According to r²SCAN, Ti2AuC in #166 has a 3d-projected electron count per Ti site in the occupied bands of 2.8, an occupied Ti 3d band centre relative to E_F of -2.34 eV, a 5d-projected electron count per Au site in the occupied bands of 9.6, an occupied Au 5d band centre relative to E_F of -4.59 eV, a 2p-projected electron count per C site in the occupied bands of 3.4 and an occupied C 2p band centre relative to E_F of -3.42 eV.